DFT results

Task: estimate the r2SCAN+rVV10 result for SrBrCl (space group P21/m).
Answer: NN Sr–Cl separation 2.89 Å and NN Sr–Br separation 3.12 Å

Q: What does DFT (r2SCAN) give for Ca2Y3S6 (space group C2/m, No. 12)?
A: The NN Y–S separation is 2.73 Å and the NN Ca–S separation is 2.83 Å.

Task: estimate the DFT (r2SCAN) result for YAu4Zn2Al (space group R-3m, No. 166).
Answer: NN Au–Zn separation 2.61 Å, NN Au–Al separation 2.67 Å and NN Y–Au separation 3.02 Å

Task: estimate the DFT (r2SCAN) result for Sc3CrPd12 (space group P4/mmm).
Answer: NN Cr–Pd separation 2.76 Å, first-neighbor distance r(Pd–Pd) 2.76 Å and NN Sc–Pd separation 2.80 Å

Task: estimate the DFT (r2SCAN) result for TiMn6Si6 (space group P6/mmm).
Answer: NN Mn–Si separation 2.41 Å, first-neighbor distance r(Si–Si) 2.51 Å and NN Ti–Si separation 2.65 Å

Task: estimate the DFT (r2SCAN) result for Ca3AuGa3 (space group C2/m).
Answer: first-neighbor distance r(Ga–Ga) 2.55 Å, NN Au–Ga separation 2.60 Å and NN Ca–Ga separation 3.14 Å

Task: estimate the r2SCAN+U result for FrMn2P6O18 (space group C2/m, No. 12).
Answer: NN P–O separation 1.49 Å, NN Mn–O separation 2.02 Å and NN Fr–O separation 3.39 Å

Task: estimate the r2SCAN+rVV10 result for Sr2(C2HO4)2(C2O4)·2H2O (space group P21/c, No. 14).
Answer: NN H–O separation 0.98 Å, NN C–O separation 1.22 Å and NN Sr–O separation 2.54 Å

Task: estimate the DFT (r2SCAN) result for Ti2Cr4Al3C3 (space group C2/c, No. 15).
Answer: NN Cr–C separation 1.97 Å, NN Ti–C separation 2.11 Å and NN Cr–Al separation 2.69 Å

Task: estimate the DFT (r2SCAN) result for Ca2Pd2AgAu5 (space group P4/mbm, No. 127).
Answer: NN Ca–Pd separation 2.72 Å, NN Pd–Au separation 2.72 Å and NN Ag–Au separation 2.92 Å

Q: What does DFT (r2SCAN) give for CuSeO4 (cupric selenate) (space group P-1, No. 2)?
A: The NN Se–O separation is 1.65 Å and the NN Cu–O separation is 1.90 Å.

Q: What does DFT (r2SCAN) give for CaCeFeN3 (space group P21/m, No. 11)?
A: The NN Fe–N separation is 1.87 Å, the NN Ce–N separation is 2.29 Å and the NN Ca–N separation is 2.45 Å.